Formula & Space group & System & Theory & Remark & Highest phonon wavenumber at q = 0 (without LO–TO splitting) [1/cm] \\
\hline
barium rhenium oxide (BaReO₃) & P6₃mc & - & MACE-MPA-0 (machine-learned potential) & doubtful: it relaxed to a cell whose proportions differ from the given one's by over 8%; without LO-TO splitting & 620 \\
chalcopyrite-type LiPN₂ & - & -1.5% biaxial strain parallel to (001), zero out-of-plane strain & GGA-PBE & without LO-TO splitting & 1032 \\